Computed values

Task: estimate the DFT-r2SCAN result for Mo on Ga's site in beta-Ga2O3 (C2/m) (tetrahedral Ga site, charge +1, 2 unpaired electrons).
Answer: distance between Mo and its nearest O neighbour 1.86 Å, bond-stretching force constant k between Mo and its nearest O neighbor 19.2 eV/Å², Mo–O distance to the 2nd nearest O atom 1.92 Å, bond-stretching force constant between molybdenum and its 2nd closest oxygen atom 15.4 eV/Å², distance from Mo to each of its 3rd to 4th closest O neighbors 1.93 Å and radial force constant per pair for the 3rd to 4th shortest Mo–O distances 14.3 eV/Å²